First-principles data

* GeSi3 (P-6m2), -1% biaxial strain in the (0001) plane: r²SCAN total energy per atom referenced to zero strain 3.117 meV per atom, mean in-plane stress σ∥ (positive = tensile) -2.397 GPa
* monoclinic ordered Cd0.75Zn0.25Se0.75Te0.25 (#8), uniaxial strain ∥ [100]: -0.75%: MACE-MPA-0 (machine-learned potential) total energy per atom referenced to zero strain 0.233 meV per atom, uniaxial normal stress (compression negative) -0.330 GPa
* tetragonal K4GaBr5 (#79), (001) biaxial strain, ε = +1%: WC total energy per atom referenced to zero strain 0.880 meV per atom, mean in-plane stress σ∥ (positive = tensile) 0.387 GPa
* cubic mercury telluride (#216), (001) biaxial strain, ε = -1.2%: rVV10 total energy per atom referenced to zero strain 0.898 meV per atom, mean in-plane stress σ∥ (positive = tensile) -0.336 GPa
* rhombohedral BaSeSO6 (#146), (0001) biaxial strain, ε = -0.8%: r²SCAN+D3(BJ) total energy per atom referenced to zero strain 0.223 meV per atom, mean in-plane stress σ∥ (positive = tensile) -0.259 GPa
* tetragonal BaCuAlSi2 (#119), uniaxial strain ∥ [001]: +1.6%: SevenNet-l3i5 (machine-learned potential) total energy per atom referenced to zero strain 0.947 meV per atom, uniaxial normal stress (compression negative) 0.945 GPa
* B20 ruthenium monosilicide, uniaxial strain ∥ [110]: -0.5%: r²SCAN total energy per atom referenced to zero strain 0.314 meV per atom, uniaxial normal stress (compression negative) -1.545 GPa
* Li2TaBiO6 (R3), +1% biaxial strain in the (0001) plane: PBEsol total energy per atom referenced to zero strain 1.424 meV per atom, mean in-plane stress σ∥ (positive = tensile) 2.045 GPa
* tetragonal B2NP (#115), +2% [001] uniaxial strain, lateral dimensions fixed: r²SCAN total energy per atom referenced to zero strain 5.362 meV per atom, uniaxial normal stress (compression negative) 10.19 GPa
* tetragonal Cu3Sc3SiSe8 (#81), ε_biax = -3.6% in the (001) plane, all other strains zero: r²SCAN+SOC total energy per atom referenced to zero strain 21.75 meV per atom, mean in-plane stress σ∥ (positive = tensile) -4.235 GPa
* monoclinic LaY3Pd4O10 (#6), (001) biaxial strain, ε = +1.2%: PET-MAD-S 1.6 (machine-learned potential) total energy per atom referenced to zero strain 2.621 meV per atom, mean in-plane stress σ∥ (positive = tensile) 2.601 GPa
* monoclinic ordered Ta0.5Nb0.5As2 (#8), uniaxial strain ∥ [001]: -3%: GAM total energy per atom referenced to zero strain 12.16 meV per atom, uniaxial normal stress (compression negative) -6.983 GPa
* orthorhombic YLuO3 (#62), ε_biax = +4.5% in the (001) plane, all other strains zero: PET-OMAD-S+D3(BJ) (machine-learned potential) total energy per atom referenced to zero strain 48.37 meV per atom, mean in-plane stress σ∥ (positive = tensile) 11.77 GPa
* orthorhombic ordered In0.5Ga0.5P0.5Sb0.5 (#25), ε_biax = +3% in the (100) plane, all other strains zero: MS0 total energy per atom referenced to zero strain 23.58 meV per atom, mean in-plane stress σ∥ (positive = tensile) 4.079 GPa
* h-BN-type magnesium oxide, (11-20) biaxial strain, ε = -0.75%: PBEsol total energy per atom referenced to zero strain 0.738 meV per atom, mean in-plane stress σ∥ (positive = tensile) -1.391 GPa
* HfMoGe (Pnma), +1% uniaxial strain along [010]: SevenNet-l3i5 (machine-learned potential) total energy per atom referenced to zero strain 0.340 meV per atom, uniaxial normal stress (compression negative) 0.618 GPa